Within MACE-MPA-0 (machine-learned potential), trigonal CuAgInSn (space group P3m1) (+1% biaxial strain in the (10-10) plane) is found to have a volume of 22.7 Å³/atom.
Within PBEsol, tetragonal Li4ZrTiSi2O10 (space group P4mm) (+1.2% biaxial strain in the (001) plane) is found to have a strain normal to the (001) plane of -1.609 %.
rhombohedral NaPO3 (space group R3m) was studied in HSE06@PBE, where its calculated band gap equals 4.66 eV.
cubic K2SnCl6 (space group Fm-3m) (+1.2% uniaxial strain along [110]) was studied in LDA, where its mean electron mass equals 0.37 m_e.
Within r2SCAN, TaMo (space group Cmmm) (+0.8% biaxial strain in the (001) plane) is found to have a density of states within about 0.2 eV of the Fermi level of 0.713 states/eV per atom and a mean Fermi velocity of 6.617 10⁵ m/s.
monoclinic MgLa2TiO6 (space group P21/c) (-1.5% biaxial strain in the (001) plane) was studied in PET-MAD-S 1.6 (machine-learned potential), where its energy relative to the unstrained cell equals 4.955 meV/atom and its mean in-plane stress, positive in tension equals -4.323 GPa.
Within PBEsol, tetragonal SnC3 (space group P-4m2) is found to have a volume of 10.1 Å³/atom.
Within PBE, half-Heusler MgAuSn (space group F-43m) is found to have a lowest optical phonon at the zone centre (negative if imaginary) of 124.0 cm⁻¹.
Experimentally, FeSi2 (P4/mmm) has a bulk modulus of 182 GPa (α). Within PBE, FeSi2 (space group P4/mmm) is found to have a bulk modulus of 183 GPa.
cubic PtSn2 (space group Fm-3m) (on the lattice of PtGa2) was studied in PBEsol, where its density of states within about 0.2 eV of the Fermi level equals 0.269 states/eV per atom, its mean Fermi velocity equals 7.658 10⁵ m/s, its shear modulus (Hill average) equals 29.59 GPa, its Young's modulus (Hill average) equals 86.32 GPa, its elastic constant C11 equals 405.3 GPa and its elastic constant C12 equals 315.9 GPa.
Cd2SbCl (space group P3m1) was studied in PBEsol, where its lowest optical phonon at the zone centre (negative if imaginary) equals 45.38 cm⁻¹.
orthorhombic Nb6AsP5 (space group Imm2) was studied in PBEsol, where its density of states within about 0.4 eV of the Fermi level equals 0.264 states/eV per atom.